First-principles data

Q: What does PBE give for trigonal Cu2InScO4 in P-31m (-1.5% strain applied along the [0001] axis)?
A: The hole mass (harmonic mean over directions) is 2.365 m_e, the energy relative to the unstrained cell is 2.401 meV/atom and the uniaxial stress, positive in tension is -3.678 GPa.

Q: What does PBEsol give for tetragonal Ba2TiSnO6 in P4/mmm (remark: doubtful)?
A: The hole mass (harmonic mean over directions) is 1.149 m_e.

Q: What does r2SCAN give for tetragonal Sr3HfTi2O9 in P4/mmm (under an applied pressure of 5 GPa)?
A: The hole mass (harmonic mean over directions) is 1.238 m_e.

Q: What does PBEsol give for monoclinic NaAgIn2S4 in C2/m?
A: The hole mass (harmonic mean over directions) is 0.894 m_e.

Q: What does PBE give for tetragonal Li2CaGeO4 in I-42m (-1.5% (001) biaxial strain, out-of-plane dimension fixed) (remark: doubtful)?
A: The hole mass (harmonic mean over directions) is 3.518 m_e.

Task: estimate the r2SCAN result for tetragonal Th2N2Se in I4/mmm.
Answer: hole mass (harmonic mean over directions) 0.444 m_e

Q: What does PBE give for monoclinic NaLiAl2O4 in C2/m (remark: doubtful)?
A: The hole mass (harmonic mean over directions) is 2.381 m_e.

Task: estimate the PBEsol result for trigonal Sc2Ge2Te5 in P-3m1.
Answer: hole mass (harmonic mean over directions) 0.778 m_e

Task: estimate the optB88-vdW result for monoclinic GaAl7P8 in Pm.
Answer: hole mass (harmonic mean over directions) 0.424 m_e

Q: What does PBE give for rhombohedral Li2TaPO6 in R-3?
A: The hole mass (harmonic mean over directions) is 2.764 m_e.

Task: estimate the PBE result for rhombohedral InGaAl2O6 in R3.
Answer: hole mass (harmonic mean over directions) 1.899 m_e

Q: What does GLLB-SC give for TiO2 in Fd-3m (remark: doubtful)?
A: The hole mass (harmonic mean over directions) is 1.689 m_e.
In the lab, TiO2 (anatase, I41/amd) shows a hole mass of 0.8 m_e.

Task: estimate the PBE result for orthorhombic Cs4HFBr2 in Cmmm (-3.6% equibiaxial strain in (010)) (remark: doubtful).
Answer: hole mass (harmonic mean over directions) 5.660 m_e

Q: What does r2SCAN give for rhombohedral Al2PAs in R3m?
A: The hole mass (harmonic mean over directions) is 0.307 m_e.

Task: estimate the r2SCAN result for orthorhombic Zn3V2O8 in Cmce (+0.8% equibiaxial strain in (100)).
Answer: hole mass (harmonic mean over directions) 1.529 m_e, energy relative to the unstrained cell 0.804 meV/atom and mean in-plane stress, positive in tension 1.829 GPa

Task: estimate the PBE+U result for cubic Sr2HfGeO6 in Fm-3m (remark: doubtful).
Answer: hole mass (harmonic mean over directions) 1.152 m_e

Q: What does PBE give for monoclinic Y4Sc2InGaN8 in Pm?
A: The hole mass (harmonic mean over directions) is 0.584 m_e.

Q: What does PBEsol give for orthorhombic MgPbHfTiO6 in Amm2 (under an applied pressure of 6 GPa)?
A: The hole mass (harmonic mean over directions) is 0.644 m_e.

Q: What does rSCAN give for a sheet of CuF2 (strained -1.2% along both in-plane axes)?
A: The hole mass (harmonic mean over directions) is 3.000 m_e, the largest spin moment on one atom is 0.766 μB, the energy relative to the unstrained cell is 4.758 meV/atom and the mean in-plane stress, positive in tension is -0.799 N/m.

Q: What does PBEsol give for rutile HfO2 in P42/mnm ([110] axis strained by +3%, remaining dimensions unchanged)?
A: The hole mass (harmonic mean over directions) is 2.071 m_e, the energy relative to the unstrained cell is 14.36 meV/atom and the uniaxial stress, positive in tension is 12.37 GPa.

Q: What does PBEsol give for a sheet of GeS?
A: The hole mass (harmonic mean over directions) is 0.189 m_e and the mean in-plane Young's modulus of the sheet is 36.05 N/m.

Task: estimate the PBE+D4 result for rhombohedral Zn5S4Se in R3m.
Answer: hole mass (harmonic mean over directions) 0.398 m_e

Q: What does PBEsol give for orthorhombic Ta2O5 in Pmmn (-0.5% equibiaxial strain in (100))?
A: The hole mass (harmonic mean over directions) is 2.132 m_e, the energy relative to the unstrained cell is 1.118 meV/atom and the mean in-plane stress, positive in tension is -2.439 GPa.

Task: estimate the PBE result for rhombohedral MgInAlO4 in R3m (-1% strain applied along the [1-100] axis) (remark: doubtful).
Answer: hole mass (harmonic mean over directions) 2.600 m_e